DFT results

We ran revPBE on Nb$_{2}$O$_{8}$VW (Cmm2, no. 35) (remark: not the ground state) and found that its net magnetic moment μ is 0.2 Bohr magnetons per atom.

When a (111)-oriented film of Ni$_{3}$Pt (thickness of about 8 Å, with substitution of the outermost Pt by Fe) is calculated with r2SCAN, the net magnetic moment μ is 1.0 Bohr magnetons per atom.

When the L21 AlCo$_{2}$Fe (110) surface (film thickness 6.0 Å) is calculated with PBEsol, the net magnetic moment μ is 1.2 Bohr magnetons per atom.

We ran LDA (VWN) on a (111)-oriented film of FeNi$_{3}$ (thickness of about 10 Å, with substitution of the outermost Ni by Co) and found that its net magnetic moment μ is 1.5 Bohr magnetons per atom.

We ran LDA on the Co$_{2}$Pt$_{3}$Rh (101) surface (P4/mmm, no. 123) (film thickness 10.6 Å) and found that its net magnetic moment μ is 0.8 Bohr magnetons per atom.

When the Co$_{2}$Fe$_{3}$Pt (110) surface (P4/mmm, no. 123) (film thickness 3.9 Å) is calculated with PBE, the net magnetic moment μ is 2.1 Bohr magnetons per atom.

In the lab, Fe (Im-3m) shows a saturation moment per atom of 2.221 μB (0 K). We ran r2SCAN on bcc Fe (Im-3m) and found that its net magnetic moment μ is 2.7 Bohr magnetons per atom.

When the Au$_{5}$Mn$_{2}$ (100) surface (C2/m, no. 12) (film thickness 4.5 Å) is calculated with LDA, the net magnetic moment μ is 1.3 Bohr magnetons per atom.

In the lab, Ni (Fm-3m) shows a saturation moment per atom of 0.6 μB (bulk value). When Ni is calculated with rSCAN, the net magnetic moment μ is 0.7 Bohr magnetons per atom.

We ran LDA on the (0001) surface of Pt2Ni (P-3m1) (19.4 Å film) and found that its net magnetic moment μ is 0.4 Bohr magnetons per atom.

When the CoRh (10$\bar{1}$0) surface (P6$_{3}$/mmc, no. 194) (film thickness 9.0 Å) is calculated with vdW-DF2, the net magnetic moment μ is 1.2 Bohr magnetons per atom.

We ran PBE on the MnNb$_{2}$Si$_{6}$ (001) surface (C222, no. 21) (film thickness 6.5 Å) and found that its net magnetic moment μ is 0.0 Bohr magnetons per atom.

When a (110)-oriented film of Mo (thickness of about 9 Å, with substitution of the outermost Mo by Fe) is calculated with PBEsol, the net magnetic moment μ is 1.3 Bohr magnetons per atom.

We ran r2SCAN+rVV10 on AlCr$_{3}$S$_{8}$Zn$_{2}$ (R$\bar{3}$m, no. 166) and found that its net magnetic moment μ is 0.6 Bohr magnetons per atom.

We ran PBEsol on the Co$_{2}$Fe$_{3}$Ni (110) surface (P4/mmm, no. 123) (film thickness 6.1 Å) and found that its net magnetic moment μ is 2.2 Bohr magnetons per atom.

When the FePd (11$\bar{2}$0) surface (R$\bar{3}$m, no. 166) (film thickness 5.3 Å) is calculated with PBE, the net magnetic moment μ is 1.6 Bohr magnetons per atom.

When AuNiPdPt (Cm, no. 8) is calculated with PBE, the net magnetic moment μ is 0.3 Bohr magnetons per atom.

When FeMnSSe (R3m, no. 160) is calculated with PBEsol, the net magnetic moment μ is 1.2 Bohr magnetons per atom.

We ran PBE on the face-centered cubic Co (110) surface (film thickness 12.4 Å) and found that its net magnetic moment μ is 1.7 Bohr magnetons per atom.

When HfS$_{4}$V (P2/m, no. 10) is calculated with LDA, the net magnetic moment μ is 0.1 Bohr magnetons per atom.

We ran vdW-DF-C09 on a free-standing 2D crystal of 1T-Te$_{2}$V (N = 4 layers) and found that its net magnetic moment μ is 0.4 Bohr magnetons per atom.

When the (110) surface of V2MnFe (P4/mmm) (6.0 Å film) is calculated with PBEsol, the net magnetic moment μ is 0.2 Bohr magnetons per atom.

When the Fe$_{2}$NiPt (010) surface (C2/m, no. 12) (film thickness 8.0 Å) is calculated with PBE, the net magnetic moment μ is 1.7 Bohr magnetons per atom.

When GaRu$_{3}$ (P6$_{3}$/mmc, no. 194) is calculated with PBE, the net magnetic moment μ is 0.2 Bohr magnetons per atom.